We ran r2SCAN ΔSCF on HSE06+D3(BJ) geometries on an O atom (bonded to 3 Hf at 1.96 to 2.19 Å; 2.3 Å from the defect's centre; 1.7 Å into the amorphous HfO2 from the interface) at an O vacancy (charge +2; 2.1 Å into the amorphous HfO2 from the interface) in a stack of amorphous HfO2 on monolayer MoS2 (remark: atoms' shifts narrowly missed their lab check; one small model of the interface) and found that its O 1s CLS vs. the same atom with the defect absent is 1.07 eV.

When a ferroelectric Pca2_1 ZrO2(001) film sandwiched between Mo(110) electrodes under short-circuit conditions (8 cation planes thick, bcc Mo strained to fit the film, abrupt single-domain model, polarization counted from cubic fluorite, at the interface that the polarization points toward) is calculated with r2SCAN+rVV10 (remark: not checked against measurements; the film reconstructed here), the interfacial separation (outermost film cations to first electrode plane) is 2.55 Å, the buckling of the first electrode layer is 0.38 Å, the areal charge density σ of the nearer electrode half from Bader analysis is 0.49 e/nm², the average net Bader charge of the outermost O in the film is -1.26 e and the signed distance from the film's outermost cation plane to its outermost oxygen atom (outward positive) is 1.24 Å.

When single molybdenum atom on free-standing graphene with a C monovacancy under a 4% biaxial tensile strain (at its final position after adsorption) is calculated with r2SCAN+rVV10 (remark: this method missed its lab check), the distance from the sheet's mid-plane is 1.16 Å.

When the reaction P=O + H2O → P(OH)-OH of one molecule with one P=O bond in amorphous Si28B6P4O75 (BPSG, 3 B : 2 P : 14 Si) (attack on P with 4 O ligands, at one double bond of length 1.45 Å selected for a low TS, its O attached to 1 P) is calculated with PBE0-D3(BJ) on r2SCAN+rVV10 geometries (remark: the same calculation in r2SCAN+rVV10 missed its lab check on reaction energies; the glass is a bond-switching model), the overall reaction energy from the free gas molecule and guest-free glass to the product (negative if downhill) is 0.37 eV.

We ran RPBE on diffusion of the Ni_Ru-V_Ru complex in Ru (ruthenium metal) (path: the lowest for long-range travel) (remark: a rival form or path lies close; the same calculation in PBEsol missed its lab check) and found that its ΔP_min, lowest principal value of the transition-state elastic dipole tensor less the orientational average of the ground-state one (P > 0 for expansion) is -0.5 eV, its second-largest eigenvalue of the migration dipole tensor P_sad − ⟨P_gs⟩, ground state averaged over its orientations, positive sign for dilation is 0.3 eV and its largest eigenvalue of ΔP_ij = P_ij(saddle) − ⟨P_ij(ground state)⟩ averaged over orientations (positive for lattice expansion) is 10.6 eV.

We ran HSE06-D3(BJ)//r2SCAN+rVV10 on the reaction SiH2Cl2(g) → SiHCl2* + H* (dissociative adsorption; SiHCl2 goes to the As atom and H to the Si atom) at the two atoms of one dimer (bare Si and bare As) on clean Si(001) 2×1 (periodic surface cell, 2.36 nm²) (remark: r2SCAN+rVV10 missed its lab check on barriers; its electronic state is in doubt) and found that its activation barrier from the adsorbed state is 0.81 eV, its E_TS relative to separated reactants is 0.17 eV, its reverse barrier is 1.59 eV and its overall kinetic barrier (largest cumulative energy climb between any state and a later one) is 0.81 eV.

When the reaction Ge-H* + SiH4 → Ge-SiH3* + H2 on Si0.5Ge0.5(100)-(2×1) slab with one H adsorbed on each atom of the surface dimers (simulation cell cross-section 1.22 nm²) is calculated with HSE06-D3(BJ)//r2SCAN+rVV10 (remark: r2SCAN+rVV10 missed its lab check on barriers; one random arrangement of the alloy), the E_a from the adsorbed state is 2.01 eV and the E_TS relative to the separated reactants is 1.70 eV.

We ran binary-encounter-Bethe (BEB) theory on Hartree-Fock orbitals with an ωB97M-V threshold on gaseous TaCl4(OtBu) (name: (tert-butoxo)tetrachlorotantalum) (remark: not checked against measurements; its ionization threshold is unsure; Hartree-Fock's electronic state may differ from DFT's) and found that its electron-impact ionisation rate coefficient for Maxwellian electrons at kT = 2 eV is 3.1e-16 m³/s, its electron-impact ionisation rate coefficient for Maxwellian electrons at kT = 3 eV is 3.4e-15 m³/s, its electron-impact ionisation rate coefficient for Maxwellian electrons at kT = 5 eV is 2.8e-14 m³/s and its electron-impact ionisation rate coefficient for Maxwellian electrons at kT = 10 eV is 1.6e-13 m³/s.

When cyclo[CH(CH3)CH2CH2CH2CH2CH2]* → cyclo[C(CH3)CH2CH2CH2CH2CH2]* + H* on Mo(110) is calculated with harmonic transition-state theory on RPBE//rev-vdW-DF2 (remark: the reactant is unbound in this method, so this means little), the decadic logarithm of the forward rate coefficient in s⁻¹ at 200 °C is 0.0, the decadic logarithm of the forward rate coefficient in s⁻¹ at 300 °C is 2.2 and the decadic logarithm of the forward rate coefficient in s⁻¹ at 400 °C is 3.7.

When Sc2Au2Sn (#127) (r2SCAN-optimized geometry) is calculated with LAK + Boltzmann transport with a constant mean free path (remark: the same calculation in r2SCAN missed its lab check; so anisotropic that a polycrystal's value can lie far from the mean), the apparent Hall density at T = 295 K based on the magnitude of the average R_H is 2.88 ×10²² cm⁻³ and the μ_H(295 K) per nm of mean free path is 1.16 cm2/V·s.

We ran ωB97M-V/SMD//B3LYP-D4 with no outer waters on the aqueous conversion of [B(O2)(OH)3]²⁻ (tetrahedral, singlet, ligand bound by 1 O) to [BO(O2)(OH)]²⁻ (trigonal planar, singlet, ligand bound by 1 O) (balanced by liquid water; ligand, in any protonation state: peroxide) (remark: not checked against measurements) and found that its standard Gibbs energy change (ΔG°, 25 °C) is -0.3 kJ mol⁻¹.

When the gas-phase dissociative electron attachment e⁻ + ZnMe(CF3) → Zn(CF3) + CH3⁻ is calculated with ωB97M-V//ωB97X-D3(BJ) (remark: not checked against measurements), the thermodynamic threshold (T = 0 K) is 3.14 eV.

We ran RPBE//rev-vdW-DF2 on an adlayer of N(CH3)3 on the Al termination of Al3Ti(110) (cell cross-section 1.4 nm^2) (remark: not checked against measurements) and found that its average E_ads at 0.7 adsorbates/nm², negative for exothermic adsorption is -0.27 eV, its average E_ads at 1.4 adsorbates/nm², negative for exothermic adsorption is -0.19 eV and its average E_ads at 2.1 adsorbates/nm², negative for exothermic adsorption is -0.11 eV.

When the hcp Ru(0001) / Nb-terminated A15 Nb3Al(001) junction (bottom-up sequence, lattice matching 17:4 (surface cells), largest strain 1.6%, in-plane rotation of close-packed rows 7° per successive crystal) is calculated with r2SCAN (remark: an idealized interface), the net charge per unit area of the bottom Ru from Bader analysis is -8.4 e/nm² and the net Bader charge per unit area of the upper Nb3Al is 8.4 e/nm².

When the reaction RuH* + H* → Ru* + H2* on Al-terminated RuAl(100) is calculated with RPBE//rev-vdW-DF2 (remark: this method puts whole depositions too far uphill), the surface reaction energy ΔE, each adsorbate in its own cell is 0.49 eV.

We ran harmonic transition-state theory on optB88-vdW//rev-vdW-DF2 on NbCl2* → NbCl* + Cl* on the Si-terminated NbSi2(10-12) surface (remark: the same calculation in rev-vdW-DF2 missed its lab check on barriers; the surface itself rearranges; the saddle has no imaginary mode on a rigid slab) and found that its decadic logarithm of the forward rate coefficient in s⁻¹ at 200 °C is 10.2, its decadic logarithm of the forward rate coefficient in s⁻¹ at 300 °C is 10.7 and its decadic logarithm of the forward rate coefficient in s⁻¹ at 400 °C is 11.2.

We ran optB86b-vdW on r2SCAN geometries on Na diffusing by the vacancy mechanism in NiSi (nickel monosilicide) (#62) (Si-site species + V_Si pair, cell setting with b < a < c) (remark: not checked against measurements) and found that its impurity–vacancy binding energy (positive if attractive) is 0.05 eV.

We ran RPBE on normal Ga-O bond near the interface of a-HfO2 on a-InGaZnO4 (1.4 Å into the amorphous InGaZnO4 from interface 1, total charge 0, reaction: among the atoms of Ga-O + H2, a step that breaks Ga-H, Ga-H and O-H and forms Ga-H, Ga-H and O-H) (remark: one path at one site in one model; a more direct path may be much lower; not checked against measurements) and found that its apparent reaction barrier measured from the isolated neutral site and gaseous H2 is 2.49 eV.

We ran scalar-relativistic ωB97M-V on an isolated neutral O–Ca atom pair (unrestricted formalism, lowest electronic state obtained) (remark: unlike r2SCAN's) and found that its net number of unpaired spins at a separation of 0.125 Å is 2, its net number of unpaired spins at a separation of 0.15 Å is 2, its net number of unpaired spins at a separation of 0.2 Å is 2, its net number of unpaired spins at a separation of 0.25 Å is 2, its net number of unpaired spins at a separation of 0.3 Å is 2 and its net number of unpaired spins at a separation of 0.35 Å is 2.

We ran rev-vdW-DF2 on bilayer SnSe2 stacked AbC AcB with one layer rotated in plane by 180° (at 1 GPa vertical pressure, sites listed from the bottom up, capitals for anions) (remark: not checked against measurements; sensitive to the choice of valence shells) and found that its interlayer distance between facing atomic planes is 2.725 Å.

We ran r2SCAN+rVV10 on a freestanding (111)-oriented Hf0.5Zr0.5O2 thin film 5 cation layers thick, cut from the ferroelectric orthorhombic Pca2_1 phase (polar axis [001], Hf planes alternating with Zr planes, NH-for-O substitution at a coverage of 4 per 45 Å² on each surface) (remark: not checked against measurements) and found that its average Bader charge per cation in cation layer 1 from the P+ surface is 2.55 e, its average Bader charge per cation in cation layer 2 from the P+ surface is 2.66 e, its average Bader charge per cation in cation layer 3 from the P+ surface is 2.67 e, its average Bader charge per cation in cation layer 4 from the P+ surface is 2.66 e and its average Bader charge per cation in cation layer 5 from the P+ surface is 2.55 e.

When the aqueous cleavage of the Si-F bond of Si(OSiH3)3-F (a cluster model of fluorinated SiO2) by water (extra explicit H2O: 3, medium: pure water, mechanism: associative) is calculated with r2SCAN-D4/SMD//B3LYP-D4 (remark: this method missed its lab check), the ΔG‡(25 °C, largest rise from reactants or any earlier minimum) is 54.8 kJ mol⁻¹ and the per-bond log10 TST rate (rate in s⁻¹) in water alone at T = 25 °C is 3.2.

When polar orthorhombic (Pca21) Hf0.5Zr0.5O2 with Al on 6.25% of the cation sites and compensating vacancies on 1.56% of the O sites ((001)-oriented film at 0% epitaxial strain, biaxial, one Hf15Zr15Al2O63 special quasirandom structure, uniform switching through the t-phase) is calculated with r2SCAN+rVV10 (remark: the tetragonal structure is distorted), the volume per cation at the transition state is 33.33 Å3 and the calculated E_gap (at the transition state) is 4.07 eV.

When gaseous GeBr2I2⁻ (doublet, anion of: dibromodiiodogermane) is calculated with ωB97X-D3(BJ), the zero-point energy is 0.071 eV, the lowest harmonic frequency is 26 cm^-1 and the highest harmonic vibrational frequency is 272 cm^-1.